{"formula": "SnAg2STe2", "sg": "Cmc21", "xc": "HSE06 hybrid DFT", "onset of strong absorption (10 per μm) [eV]": 1.598, "reflectance at 589 nm [%]": 25.59, "refractive index at 589 nm": 2.936, "extinction coefficient at 589 nm": 0.539, "refractive index at 193 nm": 1.927, "extinction coefficient at 193 nm": 1.821}
{"formula": "Ta2SrBaN2O4", "sg": "Cm", "xc": "r2SCAN meta-GGA", "onset of strong absorption (10 per μm) [eV]": 2.301, "reflectance at 589 nm [%]": 23.49, "refractive index at 589 nm": 2.826, "extinction coefficient at 589 nm": 0.371, "refractive index at 193 nm": 2.073, "extinction coefficient at 193 nm": 1.077}
{"formula": "SrCaZr2O6", "sg": "Pmn21", "xc": "MS0", "onset of strong absorption (10 per μm) [eV]": 4.863, "reflectance at 589 nm [%]": 12.64, "refractive index at 589 nm": 2.103, "extinction coefficient at 589 nm": 0.000, "refractive index at 193 nm": 2.429, "extinction coefficient at 193 nm": 1.097}
{"formula": "Al2Ag3NaB2S8", "sg": "C2", "xc": "DFT (PBEsol)", "onset of strong absorption (10 per μm) [eV]": 3.020, "reflectance at 589 nm [%]": 23.16, "refractive index at 589 nm": 2.855, "extinction coefficient at 589 nm": 0.000, "refractive index at 193 nm": 2.418, "extinction coefficient at 193 nm": 1.678}
{"formula": "Mg2GaAl3O8", "sg": "R3m", "xc": "RS-DDH", "onset of strong absorption (10 per μm) [eV]": 7.688, "reflectance at 589 nm [%]": 5.858, "refractive index at 589 nm": 1.639, "extinction coefficient at 589 nm": 0.000, "refractive index at 193 nm": 1.802, "extinction coefficient at 193 nm": 0.000}
{"formula": "Sn2Cu2InYS6", "sg": "C2", "xc": "r2SCAN meta-GGA", "onset of strong absorption (10 per μm) [eV]": 1.854, "reflectance at 589 nm [%]": 32.87, "refractive index at 589 nm": 3.497, "extinction coefficient at 589 nm": 0.783, "refractive index at 193 nm": 1.851, "extinction coefficient at 193 nm": 2.042}
{"formula": "tellurium dioxide", "sg": "Pmc21", "xc": "LAK", "onset of strong absorption (10 per μm) [eV]": 4.353, "reflectance at 589 nm [%]": 13.90, "refractive index at 589 nm": 2.189, "extinction coefficient at 589 nm": 0.000, "refractive index at 193 nm": 2.181, "extinction coefficient at 193 nm": 1.528, "observed": "TeO2 (P41212): refractive index 2.26 (at 633 nm)"}
{"formula": "Al4Ga6ScYN12", "sg": "C2", "xc": "r2SCAN meta-GGA", "onset of strong absorption (10 per μm) [eV]": 4.122, "reflectance at 589 nm [%]": 16.99, "refractive index at 589 nm": 2.402, "extinction coefficient at 589 nm": 0.000, "refractive index at 193 nm": 2.751, "extinction coefficient at 193 nm": 1.611}